DFT results

HSE06+D3(BJ) gives a regular Hf-O bond near the interface of amorphous HfO2 on monolayer MoS2 (1.6 Å into the amorphous HfO2 from interface 1, total charge 0, reaction: Hf-O + H2 → Hf-H + H-O) (remark: one path at one site in one model; not checked against measurements) a relative energy of the initial state (zero: separated neutral site and H2 gas molecule) of 0.50 eV, an energy of the transition state with respect to the neutral site plus free H2 of 1.04 eV and a final-state energy, EFS, with the bare neutral site and H2 in the gas phase as the energy zero of 0.79 eV. HISS predicts that oxygen vacancy near the a-La2O3/a-SiO2 interface (0.3 Å into the amorphous SiO2 from interface 1, total charge 0, reaction: the O vacancy + H2 → 2 H on its cations) (remark: one path at one site in one model; may include a change elsewhere in the stack; not checked against measurements) has a relative energy of the initial state (zero: separated neutral site and H2 gas molecule) of 0.48 eV, an energy of the transition state with respect to the neutral site plus free H2 of 0.56 eV and a final-state energy, EFS, with the bare neutral site and H2 in the gas phase as the energy zero of -0.64 eV. RPBE gives HfO2/Ge(001) interface with a nearby oxygen vacancy (0.4 Å into the amorphous HfO2 from interface 1, the upper (001) face of Ge against HfO2, total charge 0, reaction: the O vacancy + H2 → 2 H on its cations) (remark: one path at one site in one model; the bonds that change differ from those named; not checked against measurements) a relative energy of the initial state (zero: separated neutral site and H2 gas molecule) of 0.49 eV, an energy of the transition state with respect to the neutral site plus free H2 of 1.52 eV and a final-state energy, EFS, with the bare neutral site and H2 in the gas phase as the energy zero of -0.04 eV. r2SCAN meta-GGA predicts that a regular As-As bond near the Al2O3/As-terminated GaAs(001) interface (1.5 Å into the GaAs from interface 2, the lower As-terminated (001) face of GaAs against Al2O3, total charge 0, reaction: among the atoms of As-As + H2, a step that breaks As-As, As-H, As-H, O-Al and Al-H and forms As-H, As-H and As-H) (remark: one path at one site in one model; not checked against measurements) has a relative energy of the initial state (zero: separated neutral site and H2 gas molecule) of 0.15 eV and a final-state energy, EFS, with the bare neutral site and H2 in the gas phase as the energy zero of -0.17 eV. HSE06 hybrid DFT gives a regular Si-N bond near the interface of Si3N4 on the polar faces of Al0.25Ga0.75N (1.1 Å into the amorphous Si3N4 from interface 2, the N face, (000-1), of Al0.25Ga0.75N against Si3N4, total charge 0, reaction: Si-N + H2 → Si-H + H-N) (remark: one path at one site in one model; the bonds that change differ from those named; not checked against measurements) a relative energy of the initial state (zero: separated neutral site and H2 gas molecule) of 0.21 eV, an energy of the transition state with respect to the neutral site plus free H2 of 2.54 eV and a final-state energy, EFS, with the bare neutral site and H2 in the gas phase as the energy zero of 0.23 eV. HISS gives oxygen vacancy near the a-ZrO2/a-Al2O3 interface (5.2 Å into the amorphous Al2O3 from interface 1, total charge 0, reaction: the O vacancy + H2 → 2 H on its cations) (remark: one path at one site in one model; not checked against measurements) a relative energy of the initial state (zero: separated neutral site and H2 gas molecule) of 0.71 eV, an energy of the transition state with respect to the neutral site plus free H2 of 1.28 eV and a final-state energy, EFS, with the bare neutral site and H2 in the gas phase as the energy zero of -1.09 eV. r2SCAN meta-GGA gives a regular Si-O bond in the near-interface region of SiO2 on the (001) surface of Si0.5Ge0.5 strained to Si (0.8 Å into the amorphous SiO2 from interface 1, total charge 0, reaction: Si-O + H2 → Si-H + H-O) (remark: one path at one site in one model; not checked against measurements) a relative energy of the initial state (zero: separated neutral site and H2 gas molecule) of -0.03 eV, an energy of the transition state with respect to the neutral site plus free H2 of 3.04 eV and a final-state energy, EFS, with the bare neutral site and H2 in the gas phase as the energy zero of 2.35 eV. HISS predicts that a normal Al-O bond in the near-interface region of Al2O3 on In-terminated InAs(001) (2.4 Å into the amorphous Al2O3 from interface 1, the upper cation-terminated (001) face of InAs against Al2O3, total charge 0, reaction: among the atoms of Al-O + H2, a step that breaks O-Al, O-Al, Al-O, Al-O, Al-O, Al-O and H-H and forms In-H, Al-O, Al-O, O-Al and O-H) (remark: one path at one site in one model; an end point may not be fully relaxed; not checked against measurements) has a relative energy of the initial state (zero: separated neutral site and H2 gas molecule) of 0.50 eV and a final-state energy, EFS, with the bare neutral site and H2 in the gas phase as the energy zero of 0.65 eV. HSE06 hybrid DFT gives an O vacancy near the interface of amorphous SiO2 on β-Ga2O3(-201) (0.4 Å into the amorphous SiO2 from interface 1, total charge 0, reaction: the O vacancy + H2 → 2 H on its cations) (remark: one path at one site in one model; not checked against measurements) a relative energy of the initial state (zero: separated neutral site and H2 gas molecule) of 0.42 eV, an energy of the transition state with respect to the neutral site plus free H2 of 0.76 eV and a final-state energy, EFS, with the bare neutral site and H2 in the gas phase as the energy zero of -2.19 eV. r2SCAN+rVV10 gives near-interface regular Si–O bond, a-Y2O3 on a-SiO2 (0.7 Å into the amorphous SiO2 from interface 1, total charge 0, reaction: Si-O + H2 → Si-H + H-O) (remark: one path at one site in one model; may include a change elsewhere in the stack; not checked against measurements) a relative energy of the initial state (zero: separated neutral site and H2 gas molecule) of 0.28 eV, an energy of the transition state with respect to the neutral site plus free H2 of 1.59 eV and a final-state energy, EFS, with the bare neutral site and H2 in the gas phase as the energy zero of 0.20 eV.